With r2SCAN+rVV10, we obtain for Cd4ZnS5(11-23) surface [R3m, No. 160] (remark: may be polar) a surface energy of 0.68 J m⁻².
Calculations on the (110) surface of CaTi2O4 [Cmcm] with PBEsol yield a surface energy of 1.36 J m⁻².
With r2SCAN, we obtain for orthorhombic potassium sulfocyanate(102) surface a surface energy of 0.17 J m⁻².
Calculations on Ca2SF2(01-12) surface [P-3m1, No. 164] with r2SCAN yield a surface energy of 0.60 J m⁻².
Calculations on half-Heusler TiPtSn(110) surface [F-43m, No. 216] with r2SCAN yield a surface energy of 1.85 J m⁻².
Calculations on CaAuAs(11-24) surface [P63/mmc, No. 194] with r2SCAN+rVV10 yield a surface energy of 0.89 J m⁻².
Calculations on the (110) surface of Fe3GaAl2 [P4/mmm] with r2SCAN yield a surface energy of 1.75 J m⁻².
With PBEsol, we obtain for Zr3NiO(011) surface [Cmcm, No. 63] (treated as non-magnetic) a surface energy of 2.05 J m⁻².
With r2SCAN, we obtain for MgNi4As2(201) surface [P42/mnm, No. 136] (treated as non-magnetic) a surface energy of 1.29 J m⁻².
Calculations on Fe2CoGa(311) surface [F-43m, No. 216] with r2SCAN yield a surface energy of 2.02 J m⁻².
With r2SCAN, we obtain for SrZn2N2(01-11) surface [P-3m1, No. 164] a surface energy of 0.94 J m⁻².
With r2SCAN+rVV10, we obtain for the (110) surface of RbNaPbO3 [Cmcm] a surface energy of 0.53 J m⁻².
With r2SCAN+rVV10, we obtain for Hg2ZnTeS2(010) surface [Cmc21, No. 36] a surface energy of 0.33 J m⁻².
With r2SCAN, we obtain for La3Mn2Sb3O14(11-20) surface [R-3m, No. 166] (remark: may be polar) a surface energy of 1.06 J m⁻².
With r2SCAN, we obtain for Zr3AlO(130) surface [Cmcm, No. 63] a surface energy of 1.63 J m⁻².
With r2SCAN+rVV10, we obtain for the (0001) surface of KSrBr3 [R-3] a surface energy of 0.18 J m⁻².
With r2SCAN, we obtain for the (110) surface of LSO (lutetium orthosilicate) a surface energy of 1.39 J m⁻².
Calculations on La8Ge5Te(130) surface [I-4, No. 82] with r2SCAN yield a surface energy of 0.91 J m⁻².
Calculations on rock-salt barium monotelluride(110) surface with r2SCAN yield a surface energy of 0.45 J m⁻².
With r2SCAN, we obtain for the (001) surface of Ba2PbO3 [P21/c] a surface energy of 0.41 J m⁻².
Calculations on TaVMo(110) surface [Imma, No. 74] with r2SCAN yield a surface energy of 3.32 J m⁻².
With r2SCAN, we obtain for K2SiN2(130) surface [Ibam, No. 72] a surface energy of 0.36 J m⁻².
With r2SCAN, we obtain for Cd2ZnO3(100) surface [Imm2, No. 44] a surface energy of 0.92 J m⁻².
With r2SCAN, we obtain for the (101) surface of NiGaSn [Pnma] (no spin) a surface energy of 0.78 J m⁻².
Calculations on B20 RuGe(111) surface with r2SCAN (remark: may be polar) yield a surface energy of 1.95 J m⁻².
Calculations on half-Heusler VRuSb(331) surface [F-43m, No. 216] with r2SCAN (remark: may be polar) yield a surface energy of 1.81 J m⁻².
Calculations on Mg2Ni7(110) surface [C2/m, No. 12] with PBEsol yield a surface energy of 2.02 J m⁻².
Calculations on Ho2PdO4(311) surface [Cmce, No. 64] with r2SCAN+rVV10 yield a surface energy of 1.59 J m⁻².
Calculations on anti-Ruddlesden–Popper Ba4As2O(110) surface [I4/mmm, No. 139] with r2SCAN+rVV10 (remark: may be polar) yield a surface energy of 1.01 J m⁻².
With r2SCAN+rVV10, we obtain for the (10-14) surface of pilsenite (Bi4Te3) [R-3m] a surface energy of 0.50 J m⁻².
Calculations on Gd2Ni2Al(001) surface [Immm, No. 71] with r2SCAN yield a surface energy of 1.16 J m⁻².
Calculations on the (301) surface of V8Co [I4/mmm] with r2SCAN yield a surface energy of 2.63 J m⁻².